| formula | method | memory window [V] | common logarithm of the retention lifetime in seconds | log10 of the erase time in seconds |
|---|---|---|---|---|
| threefold-coordinated oxygen vacancy adjacent to Sc and Al in 4.4 nm HfO2 on 3.58 nm SiO2 | HSE06 defect levels and relaxation energies in a Poisson and trap-rate device model | 2.64 | 6.27 | -3.31 |